DFT results

Compound	System	Method	Remark	Result
amorphous GeSe2	one triplet O2 molecule	PBE0-D3(BJ) on r2SCAN+rVV10 geometries	not checked against measurements; a learned potential made the glass; the search can miss sites where the gas takes an electron or reacts	solution energy at the lowest site (from the free gas, negative if bound, median over 5 cells) -0.18 eV
GeO$_{2}$ (amorphous)	one HF molecule	r2SCAN+rVV10	not checked against measurements; a learned potential made the glass	solution energy at the lowest site (from the free gas, negative if bound, median over 5 cells) -0.70 eV; solution energy at the lowest site with zero-point energy (from the free gas, negative if bound, median over 5 cells) -0.62 eV